{"compound": "Sr2MnTeO6", "space_group": "I4/m", "method": "r²SCAN with spin–orbit coupling", "magnetic anisotropy energy density [MJ/m³]": -0.14, "magnetic anisotropy ΔE [meV per magnetic atom]": -0.11}
{"compound": "orthorhombic ScCuAu2 intermetallic", "space_group": "Pmmn", "method": "r2SCAN meta-GGA", "real part of the dielectric constant at a wavelength of 633 nm": -6.1, "imaginary dielectric function ε2(633 nm)": 12}
{"compound": "triclinic cesium silver molybdenum bromide (CsAg2MoBr8)", "space_group": "P-1", "method": "r²SCAN+U+rVV10", "depth of the other spin channel's band edge below the valence band maximum [eV]": 0.06, "conduction band edge splitting ΔEc between spin channels [eV]": 0.01}
{"compound": "triclinic F12PdSb2", "space_group": "P-1", "method": "r²SCAN+rVV10", "band-gap shift per unit pressure [meV/GPa]": -36.3, "theoretical V(dE_g/dV) [eV]": 0.76, "theoretical volume deformation potential of the minimum direct band gap [eV]": 0.75, "incompressibility K [GPa]": 21.0}
{"compound": "monoclinic HO3PTl", "space_group": "P2_1/c", "method": "r2SCAN meta-GGA", "electron DOS effective mass [m₀]": 1.8, "Nc at 300 K [cm^-3]": 6.3e+19, "energy difference between the first and second conduction bands [eV]": 0.19, "effective mass of holes [m₀]": 1.9, "DOS effective mass m*_DOS (holes) [m₀]": 3.0, "VB effective density of states at 300 K [cm^-3]": 1.3e+20}
{"compound": "Hf2ZrNi4Ge4", "space_group": "Immm", "method": "r2SCAN meta-GGA", "hafnium electric field gradient (Vzz) [×10²¹ V/m²]": -9.54, "EFG asymmetry (Hf)": 0.66, "Hf NQCC (absolute value) [MHz]": 778, "Hf NQR frequency ν_NQR (highest line) [MHz]": 159, "zirconium electric field gradient (Vzz) [×10²¹ V/m²]": -1.48, "EFG asymmetry (Zr)": 0.20}
{"compound": "Ni5S8", "space_group": "F-43m", "method": "r2SCAN meta-GGA", "modulus of rigidity (G) [GPa]": 37.9, "elastic modulus (E) [GPa]": 99.5, "Poisson's ratio (μ)": 0.31, "crystal density [g/cm3]": 4.42, "incompressibility K [GPa]": 88.6, "AU": 0.02}
{"compound": "orthorhombic strontium zinc silicide (SrZn4Si2)", "space_group": "Cmmm", "method": "r2SCAN meta-GGA", "elastic stiffness C44 [GPa]": 32.4, "elastic stiffness C55 [GPa]": 41.0, "elastic stiffness C66 [GPa]": 26.6}